Simulation summary

bare, unpassivated (110) RuAl, surface Ru atom (bonded to 6 Al and 4 Ru, and to O of the adsorbate; level with the adsorbate-free surface's top heavy atom) beside reacted Si(OEt)4 (split into C6H15O3Si (on Al and Ru) and C2H5O (on Al and Ru)), θ = 1.00 nm⁻² | PBEsol ΔSCF on r2SCAN+rVV10 geometries (remark: its lab check passed, but had no case like this; other products may be lower) | core-level Ru 3d5/2 binding-energy shift (relative to the substrate's own line): 0.09 eV
bare Mo(110), Ru atom (bonded to 7 C, and to Mo of the surface) of intact adsorbed tricarbonyl(1,3-cyclohexadiene)ruthenium, coverage 0.89 per nm² | PBEsol ΔSCF on r2SCAN+rVV10 geometries (remark: not checked against measurements; less sure for a transition metal in a compound) | core-level Ru 3d5/2 binding-energy shift (relative to Ru bonded to 7 C in gaseous Ru(chd)(CO)3, after adding the adsorbate-free surface's work function): -1.91 eV
clean Ru(0001) surface, Ru atom (in C5H5Ru; bonded to 5 C, and to 3 Ru of the surface) of the adsorbed product of the step RuCp2 → Ru(C5H5)* + C5H5*, θ = 0.99 nm⁻² | PBEsol ΔSCF on r2SCAN+rVV10 geometries (remark: not checked against measurements; the product may have lower forms; less sure for a transition metal in a compound) | core-level Ru 3d5/2 binding-energy shift (relative to Ru bonded to 10 C in gaseous RuCp2, after adding the adsorbate-free surface's work function): -0.75 eV
α-cristobalite SiO2(101) with 4.9 single silanols per nm², Ru atom (in C7H5O2Ru; bonded to 7 C, and to O of the surface) of the adsorbed product of the step O-H* + RuCpEt(CO)2 → O-Ru(C5H5)(CO)2* + C2H6, coverage 0.61 per nm² | HSE06 ΔSCF on r2SCAN+rVV10 geometries (remark: not checked against measurements; the product may have lower forms; less sure for a transition metal in a compound) | core-level Ru 3d5/2 binding-energy shift (relative to Ru bonded to 8 C in gaseous RuCpEt(CO)2): 1.26 eV
amorphous Si3N4 surface with 4.3 NH2 and 4.3 NH groups per nm², Ru atom (in C9H10O2Ru; bonded to 8 C) of reacted RuCpEt(CO)2 (inserted into a surface Si-N bond), θ = 0.86 nm⁻² | r2SCAN ΔSCF on r2SCAN+rVV10 geometries (remark: not checked against measurements; one small patch, and a learned potential made the glass; the surface is metastable, as it has a lower form; other products may be lower; less sure for a transition metal in a compound) | core-level Ru 3d5/2 binding-energy shift (relative to Ru bonded to 8 C in gaseous RuCpEt(CO)2): -2.74 eV | initial-state part of the Ru 3d5/2 shift (relative to Ru bonded to 8 C in gaseous RuCpEt(CO)2): -1.73 eV | final-state (screening) part of the Ru 3d5/2 shift (relative to Ru bonded to 8 C in gaseous RuCpEt(CO)2): -1.01 eV